First-principles data

GGA-PBE predicts that orthorhombic Sr<sub>2</sub>MgSb<sub>2</sub> (space group Ibam) has a formation enthalpy of -0.91 eV atom⁻¹.

GGA-PBE predicts that tetragonal SbAsO<sub>3</sub> (space group I4<sub>1</sub>md) has a theoretical min. direct gap of 3.43 eV.

r²SCAN gives HfCoGa (space group P-62m) (no spin) a bulk modulus B of 168 GPa.

rev-vdW-DF2 predicts that KTiCl3 (space group P63/mmc) has a formation enthalpy of -1.83 eV atom⁻¹.

r²SCAN predicts that monoclinic Na<sub>10</sub>Hg<sub>2</sub>S<sub>7</sub> (space group C2) has a density of 3.05 g cm⁻³, an energy relative to the most stable decomposition products of 41 meV per atom and a cohesive energy of 2.76 eV atom⁻¹.

r²SCAN gives rhombohedral NaGdSe<sub>2</sub> (space group R-3m) an average volume per atom of 26.1 Å^3/atom.

r²SCAN gives NaSmAu4 (space group F-43m) (remark: 4f moments left out) a magnetization M of 0.00 μB/atom.

r²SCAN gives monoclinic Be<sub>4</sub>ReN<sub>5</sub> (space group P2<sub>1</sub>) a density of 5.50 g cm⁻³, an energy relative to the most stable decomposition products of 61 meV per atom and a cohesive energy of 5.44 eV atom⁻¹.

the learned potential PET-OMATPES, at its own relaxed structure and not DFT's predicts that Ti3Fe2NiAs3 (space group Amm2) has a V<sub>0</sub> (MLIP-relaxed structure) of 13.84 Å^3/atom, a MLIP formation energy (MLIP-relaxed structures) of -0.691 eV atom⁻¹ and an energy relative to competing phases from a machine-learning potential at its own optimized geometries of 55 meV per atom.

GGA-PBE gives cubic Ti<sub>6</sub>OsPt (space group Pm-3) a bulk modulus B of 160 GPa.

r²SCAN+rVV10 predicts that Ag3Au2SbTe4 (space group Cmc21) has a magnetization M of 0.00 μB/atom.

an optimally tuned hybrid (PBE-based, with a spin-orbit correction) gives rhombohedral YOF a theoretical lowest direct band gap minus fundamental band gap from the optimally tuned hybrid of 0.00 eV.